First-principles data

Ba2BiTaO6 in C2/m, Ni substituting for Bi, 1 in 4 by PBEsol+DMFT => largest lasting moment of a d shell in the paramagnet 1.888 μB, largest instantaneous moment of a d shell 1.918 μB